First-principles data

formula & symmetry & functional & volume per atom [Å^3/atom] \\
\hline
monoclinic As3Hg2I & C2/c & r²SCAN+D4 & 26.9 \\
RbMnH3 & R-3m & r²SCAN+rVV10 & 13.9 \\